DFT results

When chlorine displaced off-center from the aluminum lattice site in Al₄Ca (I4/mmm, tetragonal) (4e sublattice of Al) is calculated with PBEsol (remark: not checked against measurements; a host atom left its site as it relaxed), the formation energy relative to the most stable Cl site in the extreme Al-rich limit, where a native defect has zero formation energy is 0.74 eV, the formation energy relative to the most stable Cl site in the extreme Ca-rich limit, where a native defect has zero formation energy is 0.00 eV and the E_f − E_f,min for Cl sites at mid-range chemical potentials is 0.00 eV.